First-principles data

When the reaction GeH3Cl(g) → GeH3* + Cl* (dissociative adsorption) at two bonded surface atoms (bare Ge and bare Ge) on otherwise hydrogen-covered germanium (110) surface (1.36 nm² surface cell) is calculated with r2SCAN+rVV10, the Ge-Ge bond length of the newly formed bond in the product is 2.43 Å and the new Cl-Ge bond length in the product is 2.21 Å.